Formula, Space group, Case, Theory, Result
FeB-type TiSi, Pnma, -, vdW-DF-cx, density of states within about 0.4 eV of the Fermi level 0.415 states/eV per atom
intermetallic ZrIrCo4, F-43m, "cobalt-site zinc (Zn_Co), site fraction 1/16", HSE06, density of states within about 0.4 eV of the Fermi level 0.409 states/eV per atom; spin polarisation near the Fermi level -18.68 %; net spin moment of the cell 31.47 μB; largest spin moment on one atom 2.160 μB
BaMg4Ge3, P4/mmm, "neutral Ge vacancy (5-fold site), 32-atom cell", BEEF-vdW, density of states within about 0.4 eV of the Fermi level 0.192 states/eV per atom
intermetallic V2CuAl, P4/mmm, "neutral aluminum-on-copper antisite (Al_Cu), calculated in a cell of 32 atoms", PBEsol, density of states within about 0.4 eV of the Fermi level 0.758 states/eV per atom
Hf2Ti3N4, P-3m1, "P substituting for N (site 2 of 2), 1 in 16", r2SCAN, density of states within about 0.4 eV of the Fermi level 0.417 states/eV per atom
Mo2Re2S5Te3, Pm, "As substituting for S (site 4 of 5), 1 in 10", MGGAC, density of states within about 0.4 eV of the Fermi level 0.386 states/eV per atom
h-Al2Ti, -, "aluminum-site copper (Cu_Al) (site 3 of 3), site fraction 1/24", MS-PBEl, density of states within about 0.4 eV of the Fermi level 0.482 states/eV per atom
Rh2CaGeP, I4mm, -, PBEsol, density of states within about 0.4 eV of the Fermi level 0.485 states/eV per atom
TiCuSb, I4/mmm, "neutral Cu interstitial, 30-atom cell", LDA, density of states within about 0.4 eV of the Fermi level 0.672 states/eV per atom
hafnium nickel silicide HfNi2Si2, I4/mmm, "hafnium-site sodium (Na_Hf), site fraction 1/5", LDA, density of states within about 0.4 eV of the Fermi level 0.564 states/eV per atom
intermetallic VNi14Ga, P4/mmm, "neutral hydrogen at an interstitial site (H_i), calculated in a cell of 32 atoms", PBEsol, density of states within about 0.4 eV of the Fermi level 1.347 states/eV per atom; spin polarisation near the Fermi level -32.67 %; net spin moment of the cell 8.28 μB; largest spin moment on one atom 0.638 μB
titanium iron sulfide Ti3FeS6, P-31c, "neutral iron monovacancy (V_Fe), calculated in a cell of 40 atoms", r2SCAN+rVV10, density of states within about 0.4 eV of the Fermi level 0.429 states/eV per atom; spin polarisation near the Fermi level -32.47 %; net spin moment of the cell 11.7 μB; largest spin moment on one atom 3.468 μB
Hf4Co2SnSb, P-1, -, r2SCAN+rVV10, density of states within about 0.4 eV of the Fermi level 0.650 states/eV per atom; energy of mixing from Hf2CoSn and Hf2CoSb in the P21/m structure 1.418 meV/atom
intermetallic Co2AgCu2, P3m1, "silver-site lithium (Li_Ag) (site 2 of 2), x_Li = 16.7%", r2SCAN, density of states within about 0.4 eV of the Fermi level 0.549 states/eV per atom; spin polarisation near the Fermi level -49.42 %; net spin moment of the cell 21.36 μB; largest spin moment on one atom 1.915 μB
titanium tungsten tantalum carbide Ti2WTa2C5, R3m, "neutral carbon monovacancy (V_C) (next to 3 Ta and 3 W), calculated in a cell of 40 atoms", OFR2, density of states within about 0.4 eV of the Fermi level 0.333 states/eV per atom
magnesium platinum arsenide MgPtAs, F-43m, "neutral magnesium-on-platinum antisite (Mg_Pt), calculated in a cell of 48 atoms", PBEsol, density of states within about 0.4 eV of the Fermi level 0.402 states/eV per atom